{"compound": "tetragonal Sr2RuTaO6", "space_group": "P4/mmm", "method": "MACE-MPA-0 (machine-learned potential)", "elastic constant C44 [GPa]": 56.60, "ν_H": 0.318, "v_L (polycrystal) [km/s]": 5.977, "speed of sound (shear waves, polycrystal) [km/s]": 3.086, "θ_D from elastic constants [K]": 434.3}